Simulation summary

When the band of the Al-C stretch of CH3 bonded to Al (one mode per cell) at the reacting site before the step AlMe2* → AlMe* + Me* (earlier: AlMe3 monomer dissociates at its bond to Me) on clean amorphous InGaZnO<sub>4</sub> surface (1.2 nm² surface cell) is calculated with DFT (PBEsol) (remark: not checked against measurements; one small patch, and a learned potential made the glass), the absolute IR intensity A per cell (E-field perpendicular to the surface) is 2.3 km/mol.
When the band of the antisymmetric deformation of GeH3 bonded to Si (4 modes per cell) at the reacting site after the step Ge2H6(g) → GeH3* + GeH3* (at two neighbouring top atoms (bare Si and bare Si)) on otherwise hydrogen-covered silicon (111) face (1.2 nm² surface cell) is calculated with DFT (PBEsol) (remark: not checked against measurements; the product may have lower forms), the absolute IR intensity A per cell (E-field perpendicular to the surface) is 0.3 km/mol.
We ran rev-vdW-DF2 on the band of the O-H stretch of hydrogen-bonded OH bonded to two Al (2 modes per cell) at the reacting site before the step O-H* + Ru(EtCp)2 → O-Ru(EtCp)* + EtCpH on hydroxyl-covered (0001) face of alpha-Al<sub>2</sub>O<sub>3</sub> with 15.3 bridged OH groups/nm² (1.4 nm² surface cell) (remark: not checked against measurements) and found that its absolute IR intensity A per cell (E-field perpendicular to the surface) is 0.4 km/mol.
We ran r²SCAN+rVV10 on the band of the antisymmetric C-H stretch of CH3 bonded to N (the 2nd highest in wavenumber of 3 such; one mode per cell) at the reacting site after the step SiMe3(NMe2) → SiMe3* + NMe2* on pristine (0001) face of beta-Si<sub>3</sub>N<sub>4</sub> (1.5 nm² surface cell) (remark: not checked against measurements; the product may have lower forms) and found that its absolute IR intensity A per cell (E-field perpendicular to the surface) is 5.6 km/mol.
We ran r²SCAN+rVV10 on the band of the bend of OH bonded to Hf and Si (the higher in wavenumber of 2 such; one mode per cell) at the reacting site after the step Ta-O-H* + HfCl4 → Ta-O-HfCl3* + HCl (earlier: TaCl5 binds at O-H and loses Cl as HCl, then H2O replaces the grafted group's Cl with OH, releasing HCl (four times)) on α-cristobalite SiO2(101) with 4.9 single silanols per nm² (1.6 nm² cell) (remark: not checked against measurements; the product may have lower forms) and found that its absolute IR intensity A per cell (E-field perpendicular to the surface) is 160 km/mol.
When the band of the antisymmetric Hf-O stretch of O bonded to three Hf (the highest in wavenumber of 3 such; one mode per cell) at the reacting site before the step O-H* + (O)2HfCl2* → (O)3HfCl* + HCl (earlier: HfCl4 binds at O-H and loses Cl as HCl, then the grafted group loses Cl as HCl to another O-H; one surface proton had also moved) on hydroxylated m-HfO<sub>2</sub>(001) surface at a bridging OH coverage of 7.6 nm⁻² (1.1 nm² surface cell) is calculated with rev-vdW-DF2 (remark: not checked against measurements), the absolute IR intensity A per cell (E-field perpendicular to the surface) is 69 km/mol.
We ran DFT (PBEsol) on the band of the symmetric Ta-Cl stretch of Cl bonded to Ru and Ta (mixed with the Ru-Cl stretch of Cl bonded to Ru and Ta; one mode per cell) at the reacting site after the step TaCl5 → TaCl4* + Cl* on bare Ru(0001) (1.0 nm² cell) (remark: not checked against measurements; the product may have lower forms) and found that its absolute IR intensity A per cell (E-field perpendicular to the surface) is 0.3 km/mol.
We ran r²SCAN+rVV10 on the band of the skeletal bend at N bonded to two C and two Mo (mixed with the rock of CH3 bonded to N; symmetric Mo-N stretch of N bonded to two C and two Mo; one mode per cell) at the reacting site before the step NMe2* → MeN=CH2* + H* (earlier: NMe2 is adsorbed alone) on Mo(110) (clean) (1.1 nm² surface cell) (remark: not checked against measurements) and found that its absolute IR intensity A per cell (E-field perpendicular to the surface) is 0.0 km/mol.